AgCoPO4 in I-4, #82 by r²SCAN+U => single-crystal elastic constant C16 0.0 GPa
Ag2Sn3Se4 in C2/m, #12 by r²SCAN+rVV10 => single-crystal elastic constant C11 67.2 GPa, single-crystal elastic constant C12 41.8 GPa, single-crystal elastic constant C13 30.5 GPa, single-crystal elastic constant C22 80.1 GPa, single-crystal elastic constant C23 24.7 GPa, single-crystal elastic constant C33 55.1 GPa
Ta6WRh in I4/mmm, #139 by r²SCAN => single-crystal elastic constant C11 362 GPa, single-crystal elastic constant C12 174 GPa, single-crystal elastic constant C13 169 GPa, single-crystal elastic constant C33 325 GPa, single-crystal elastic constant C44 106 GPa, single-crystal elastic constant C66 92.1 GPa
SrBiO(AsO4) in P-1, #2 by r²SCAN => single-crystal elastic constant C24 3.1 GPa, single-crystal elastic constant C25 11.0 GPa, single-crystal elastic constant C26 -2.7 GPa, single-crystal elastic constant C34 -5.6 GPa, single-crystal elastic constant C35 -14.8 GPa, single-crystal elastic constant C36 21.3 GPa
Zr2AuP in R-3m, #166 by r²SCAN => single-crystal elastic constant C11 192 GPa, single-crystal elastic constant C12 82.5 GPa, single-crystal elastic constant C13 109 GPa, single-crystal elastic constant C33 188 GPa, single-crystal elastic constant C44 83.4 GPa, single-crystal elastic constant C14 35.6 GPa
ordered CaIrIn0.5Ga1.5 in Cm, #8 by r²SCAN => single-crystal elastic constant C11 85.9 GPa, single-crystal elastic constant C12 41.8 GPa, single-crystal elastic constant C13 36.0 GPa, single-crystal elastic constant C22 114 GPa, single-crystal elastic constant C23 87.5 GPa, single-crystal elastic constant C33 99.0 GPa
La5Pd2O12 in C2/m, #12 by r²SCAN => single-crystal elastic constant C11 239 GPa, single-crystal elastic constant C12 97.7 GPa, single-crystal elastic constant C13 105 GPa, single-crystal elastic constant C22 224 GPa, single-crystal elastic constant C23 87.8 GPa, single-crystal elastic constant C33 184 GPa
CuC5NH5Cl3 in P-1 by r²SCAN+rVV10 => single-crystal elastic constant C45 9.5 GPa, single-crystal elastic constant C46 -8.9 GPa, single-crystal elastic constant C56 -4.5 GPa
Ti6ON in P-31c, #163 by r²SCAN => single-crystal elastic constant C11 294 GPa, single-crystal elastic constant C12 100 GPa, single-crystal elastic constant C13 88.4 GPa, single-crystal elastic constant C33 344 GPa, single-crystal elastic constant C44 103 GPa, single-crystal elastic constant C15 -18.4 GPa
SrCu3Ga2 in Cmcm by r²SCAN => single-crystal elastic constant C11 113 GPa, single-crystal elastic constant C12 54.0 GPa, single-crystal elastic constant C13 42.6 GPa, single-crystal elastic constant C22 126 GPa, single-crystal elastic constant C23 66.4 GPa, single-crystal elastic constant C33 135 GPa
ordered In0.5Ga0.5F2 in Cmcm, #63 by r²SCAN (remark: elastically unstable) => single-crystal elastic constant C44 18.3 GPa, single-crystal elastic constant C55 23.1 GPa, single-crystal elastic constant C66 -13.0 GPa
CaPd2Sn in Pmmn, #59 by r²SCAN => single-crystal elastic constant C44 4.5 GPa, single-crystal elastic constant C55 20.9 GPa, single-crystal elastic constant C66 38.6 GPa
Ti2Ta3W in P-1, #2 by r²SCAN => single-crystal elastic constant C44 71.2 GPa, single-crystal elastic constant C55 71.7 GPa, single-crystal elastic constant C66 73.7 GPa, single-crystal elastic constant C14 -1.3 GPa, single-crystal elastic constant C15 4.5 GPa, single-crystal elastic constant C16 7.1 GPa
Zr5Ru6Al in Immm, #71 by r²SCAN => single-crystal elastic constant C11 314 GPa, single-crystal elastic constant C12 111 GPa, single-crystal elastic constant C13 160 GPa, single-crystal elastic constant C22 358 GPa, single-crystal elastic constant C23 112 GPa, single-crystal elastic constant C33 314 GPa
Cs2GeSe3 in C2/m by r²SCAN+rVV10 => single-crystal elastic constant C11 26.7 GPa, single-crystal elastic constant C12 3.6 GPa, single-crystal elastic constant C13 11.8 GPa, single-crystal elastic constant C22 37.7 GPa, single-crystal elastic constant C23 7.0 GPa, single-crystal elastic constant C33 36.5 GPa
MgCrP4O12 in C2/c, #15 by r²SCAN+U => single-crystal elastic constant C46 -7.6 GPa
gamma2′-AuCd by r²SCAN => single-crystal elastic constant C44 32.1 GPa, single-crystal elastic constant C55 10.6 GPa, single-crystal elastic constant C66 38.5 GPa
Pt5ZnP in P4/mmm, #123 by r²SCAN => single-crystal elastic constant C11 323 GPa, single-crystal elastic constant C12 228 GPa, single-crystal elastic constant C13 165 GPa, single-crystal elastic constant C33 344 GPa, single-crystal elastic constant C44 72.5 GPa, single-crystal elastic constant C66 133 GPa
Mg2Rh5B2P in P4/mbm, #127 by r²SCAN => single-crystal elastic constant C11 323 GPa, single-crystal elastic constant C12 162 GPa, single-crystal elastic constant C13 148 GPa, single-crystal elastic constant C33 336 GPa, single-crystal elastic constant C44 56.5 GPa, single-crystal elastic constant C66 101 GPa
Pd21Ge8 in I41/a, #88 by r²SCAN => single-crystal elastic constant C11 234 GPa, single-crystal elastic constant C12 111 GPa, single-crystal elastic constant C13 154 GPa, single-crystal elastic constant C33 219 GPa, single-crystal elastic constant C44 42.2 GPa, single-crystal elastic constant C66 16.5 GPa
ScRh2In in P4/mmm, #123 by r²SCAN => single-crystal elastic constant C11 239 GPa, single-crystal elastic constant C12 116 GPa, single-crystal elastic constant C13 134 GPa, single-crystal elastic constant C33 229 GPa, single-crystal elastic constant C44 84.0 GPa, single-crystal elastic constant C66 96.7 GPa
Ca2NiB10 in Pbam by r²SCAN => single-crystal elastic constant C11 317 GPa, single-crystal elastic constant C12 131 GPa, single-crystal elastic constant C13 41.3 GPa, single-crystal elastic constant C22 334 GPa, single-crystal elastic constant C23 37.0 GPa, single-crystal elastic constant C33 424 GPa
NaSr4Sb3O12 in P21/c, #14 by r²SCAN => single-crystal elastic constant C44 71.4 GPa, single-crystal elastic constant C55 56.6 GPa, single-crystal elastic constant C66 69.5 GPa, single-crystal elastic constant C15 -4.0 GPa, single-crystal elastic constant C25 -9.1 GPa, single-crystal elastic constant C35 -1.9 GPa
CaCu5 in P6/mmm by r²SCAN => single-crystal elastic constant C11 148 GPa, single-crystal elastic constant C12 72.4 GPa, single-crystal elastic constant C13 76.9 GPa, single-crystal elastic constant C33 197 GPa, single-crystal elastic constant C44 45.0 GPa